DFT results

Compound; Space group; Case; Functional; Remark; Result
Cd2SnSe4; I-42m; substitutional Au impurity at the Cd site, 1 out of 10; DFT-PBEsol; -; "net spin moment of the cell 1 μB; largest spin moment on one atom 0.184 μB"
CoS2Cl2; C2/m; P substituting for S (3-fold site), 1 in 12; DFT-PBEsol; -; "net spin moment of the cell 1 μB; largest spin moment on one atom 0.274 μB"
SiC2N4; Pn-3m; substitutional Ag impurity at the Si site, 1 out of 4; BLYP; -; "net spin moment of the cell 0.935 μB; largest spin moment on one atom 0.101 μB"
α-copper(II) orthovanadate; -; substitutional W impurity at the vanadium site, 1 out of 4; r²SCAN+rVV10; -; "net spin moment of the cell 5 μB; largest spin moment on one atom 0.629 μB"
Ni3AuC; Pm-3m; substitutional Ga impurity at the Au site, 1 out of 8; vdW-DF-cx; doubtful; net spin moment of the cell 0.001 μB
SrMoGeO5; C2/c; neutral Ge vacancy, cell size N_atoms = 32; DFT-PBEsol; doubtful; net spin moment of the cell 0.000 μB
24R-carborundum; R3m; substitutional Re impurity at the Si site (site 6 of 8), 12.5% Re doping; DFT-PBEsol; doubtful: the moment doesn't fit the electron count, so bands are partly filled on this k-mesh; "net spin moment of the cell 0.506 μB; largest spin moment on one atom 0.195 μB"
Cs2AgCl; Cmcm; neutral Cl vacancy, cell size N_atoms = 40; DFT (LDA); doubtful; "net spin moment of the cell 0.004 μB; largest spin moment on one atom 0.001 μB"